Simulation summary

When bis(ethylcyclopentadienyl)ruthenium adsorbed on a full inhibitor layer of aniline (bound by aniline → C6H6N* + ½ H2; 2.0 per nm²) on clean (110) surface of tungsten (1.48 nm² cell, gas at 10 Pa) is calculated with transition-state theory on r2SCAN+rVV10 (remark: not checked against measurements; with estimated vibrations), the log10 of the equilibrium fractional coverage by the intact molecule, ignoring reactions (250 °C) is -4.5.
When (tert-butyl)phosphine adsorbed on dried amorphous SiO2 surface exposing strained Si sites (free OH density 1.4 nm⁻²) (1.45 nm² cell, gas at 10 Pa) is calculated with transition-state theory on ωB97M-V//r2SCAN+rVV10 (remark: not checked against measurements; one patch of a glass that a learned potential made; the slab has a lower form), the log10 of the equilibrium fractional coverage by the intact molecule, ignoring reactions (250 °C) is -2.8.
When TiBr4 adsorbed on amorphous Si3N4 with 4.3 NH2 and 4.3 NH per nm² (1.16 nm² cell, gas at 10 Pa) is calculated with transition-state theory on HSE06-D3(BJ)//r2SCAN+rVV10 (remark: not checked against measurements; includes a surface proton's move; one patch of a glass that a learned potential made; the slab has a lower form), the log10 of the equilibrium fractional coverage by the intact molecule, ignoring reactions (250 °C) is 0.0.
We ran transition-state theory on HSE06-D3(BJ)//r2SCAN+rVV10 on MoO2Cl2 adsorbed on a full inhibitor layer of butyl(dimethylamino)dimethylsilane (bound by SiMe2(nBu)(NMe2) + H* → SiC6H15* + C2H7N; 2.7 per nm²) on a-Al2O3 slab with 7.2 surface OH per nm² (1.11 nm² cell, gas at 10 Pa) (remark: not checked against measurements; one patch of a glass that a learned potential made; the slab has a lower form; with estimated vibrations) and found that its log10 of the equilibrium fractional coverage by the intact molecule, ignoring reactions (400 °C) is -9.2.
We ran transition-state theory on optB88-vdW//r2SCAN+rVV10 on methoxo(methyl)bis(methylcyclopentadienyl)hafnium adsorbed on a full inhibitor layer of butanethiol (bound by BuSH → C4H9S* + ½ H2; 5.7 per nm²) on clean (0001) surface of ruthenium (1.57 nm² cell, gas at 10 Pa) (remark: not checked against measurements; with estimated vibrations) and found that its log10 of the equilibrium fractional coverage by the intact molecule, ignoring reactions (250 °C) is -7.8.
We ran transition-state theory on rev-vdW-DF2//r2SCAN+rVV10 on SnCl4 adsorbed on a-HfO2 slab with 6.7 surface OH per nm² (1.19 nm² cell, gas at 10 Pa) (remark: not checked against measurements; one patch of a glass that a learned potential made) and found that its log10 of the equilibrium fractional coverage by the intact molecule, ignoring reactions (250 °C) is 0.0.